## Ni at the Ir/TiN coincidence phase boundary with (111) planes facing each other and N-terminated TiN, most stable site, one solute atom per 1.02 nm², matched at 16:13 surface cells, rotated by 13.9°, TiN strained by 0.8% and 0.8%
r²SCAN results
remark: an idealized interface, with no sites tried inside the TiN
distance from the Ni solute to the nearest N atom: 2.38 Å
distance from the Ni solute to the nearest Ir atom: 2.51 Å
distance from the Ni solute to the nearest Ti atom: 2.97 Å
Bader charge on the Ni solute atom: 0.44 e
Hirshfeld spin moment of the Ni solute: 0.35 μ_B
V_Vor(Ni solute): 13.8 Å³